{"compound": "hexagonal BaAu3Ga2", "space_group": "P6/mmm", "method": "HSE06", "E_form [eV atom⁻¹]": -0.48}
{"compound": "tetragonal AgZnPO4", "space_group": "I-4", "method": "HSE06", "Θ_D (elastic) [K]": 305.4}
{"compound": "InAl3AsSb3", "space_group": "Cm", "system": "+3% biaxial strain in the (001) plane", "method": "SevenNet-0 (machine-learned potential)", "remark": "without LO-TO splitting", "ω_max(Γ) [cm-1]": 280}
{"compound": "tetragonal KNaHgTe2", "space_group": "I-4m2", "method": "PBEsol", "minimum optical phonon frequency ω_min at the Γ point (imaginary modes negative) [cm-1]": 54.94}
{"compound": "monoclinic Hf2N2AtBr", "space_group": "C2/c", "method": "optB86b-vdW", "remark": "doubtful: it includes the strain energy of another functional's geometry", "E_form [eV atom⁻¹]": -1.74}
{"compound": "cubic SnHfF6", "space_group": "Fm-3m", "method": "PBEsol", "C44 [GPa]": 4.29, "Poisson's ratio ν_H in the Hill approximation": 0.371}
{"compound": "orthorhombic Mg3TaN3", "space_group": "Cmcm", "system": "-1% (100) biaxial strain", "method": "r²SCAN", "a [Å]": 7.889, "b lattice parameter [Å]": 10.49, "unit-cell parameter c [Å]": 4.381, "mass density [g/cm³]": 5.419, "average distance from each atom to its closest neighbor [Å]": 2.022, "minimum distance from N to its nearest neighbors [Å]": 1.918}
{"compound": "tetragonal ZrNiSi", "space_group": "I4/mmm", "method": "r²SCAN", "basal-plane resistivity due to electron-phonon scattering at room temperature [uOhm cm]": 31.41, "c-axis electron-phonon resistivity at room temperature [uOhm cm]": 13.38, "λ_ep": 0.381, "conduction-electron mean free path at room temperature [nm]": 6.732}
{"compound": "FeTaTeSe2", "space_group": "Pm", "method": "r2SCAN+D3(BJ)", "remark": "not the ground state", "average volume per atom [Å³ per atom]": 23.7}
{"compound": "PdNiBr6", "space_group": "R-3", "method": "r²SCAN", "remark": "not the ground state; without LO-TO splitting", "ω_max(Γ) [cm-1]": 226}
{"compound": "ZrTiNb2N4", "space_group": "Pmmm", "method": "HSE06", "remark": "doubtful: it includes the strain energy of another functional's geometry", "E_form [eV atom⁻¹]": -1.41}
{"compound": "rhombohedral TlPF6", "space_group": "R-3", "method": "HSE06", "theoretical E_g [eV]": 7.50}